| Crystal | Case | Functional | Remark | Transition level ε(+2/+1) measured from the VBM [eV] | Transition level ε(+2/+1) measured down from the CBM [eV] | Transition level ε(+1/0) measured from the VBM [eV] | Transition level ε(+1/0) measured down from the CBM [eV] | Transition level ε(0/−1) measured from the VBM [eV] | Transition level ε(0/−1) measured down from the CBM [eV] |
|---|---|---|---|---|---|---|---|---|---|
| wurtzite ZnO | Pt_Zn | DFT-HSE06 | spin-orbit coupling matters here, and is left out; less sure for a partly filled d or f shell; the host's gap may be too narrow | 0.73 | 1.81 | 1.93 | 0.61 | 2.38 | 0.16 |